{"compound": "Ni(acac)2 adsorbed on α-cristobalite SiO2(101) with 4.9 single silanols per nm²", "system": "molecularly adsorbed at 0.61 per nm²", "method": "r2SCAN+rVV10", "surface preparation energy (distortion to the adsorption geometry) [eV]": 0.44, "energy cost of distorting the adsorbate from its free geometry to its adsorbed geometry [eV]": 0.12, "adsorbate-surface interaction energy relative to the deformed fragments [eV]": -2.00, "nonlocal dispersion contribution to the adsorption energy [eV]": -0.63}
{"compound": "BuNH2 adsorbed on hydroxylated monoclinic HfO2(-111), with 2.3 terminal OH and 2.3 bridging OH per nm²", "system": "molecularly adsorbed at 0.76 per nm²", "method": "r2SCAN+rVV10", "surface preparation energy (distortion to the adsorption geometry) [eV]": 0.23, "energy cost of distorting the adsorbate from its free geometry to its adsorbed geometry [eV]": 0.12, "adsorbate-surface interaction energy relative to the deformed fragments [eV]": -2.11, "nonlocal dispersion contribution to the adsorption energy [eV]": -0.45}
{"compound": "CH₃F on Si(100)-(2×1) with each dimer atom capped by a single H", "system": "molecularly adsorbed at 0.85 per nm²", "method": "r2SCAN+rVV10", "surface preparation energy (distortion to the adsorption geometry) [eV]": 0.00, "energy cost of distorting the adsorbate from its free geometry to its adsorbed geometry [eV]": 0.00, "adsorbate-surface interaction energy relative to the deformed fragments [eV]": -0.24, "nonlocal dispersion contribution to the adsorption energy [eV]": -0.14, "ΔZPE of adsorption [eV]": 0.02, "highest harmonic wavenumber of the adsorbate [1/cm]": 3122}
{"compound": "SiBr₄ bound to hydroxylated α-Al₂O₃(0001), areal density of bridging OH 15.3/nm²", "system": "molecularly adsorbed at 0.73 per nm²", "method": "r2SCAN+rVV10", "surface preparation energy (distortion to the adsorption geometry) [eV]": 0.01, "energy cost of distorting the adsorbate from its free geometry to its adsorbed geometry [eV]": 0.00, "adsorbate-surface interaction energy relative to the deformed fragments [eV]": -0.52, "nonlocal dispersion contribution to the adsorption energy [eV]": -0.34, "ΔZPE of adsorption [eV]": 0.01, "highest harmonic wavenumber of the adsorbate [1/cm]": 489}